First-principles data

DD-PBE0 gives Pb$_{2}$CdSnSe$_{4}$ (R3m) (uniaxial [0001] strain of +0.8%) a calculated lowest direct bandgap of 0.518 eV.
r2SCAN predicts that Ti$_{2}$NbAl$_{9}$ (Fmmm) has a ρ of 3.804 g/cm3, a mean nearest-neighbour distance of 2.696 Å, a lattice constant a of 5.411 Å, a lattice constant b of 8.579 Å, a unit cell dimension c of 16.23 Å and a mean distance between the niobium site and the 12 closest atoms of 2.822 Å.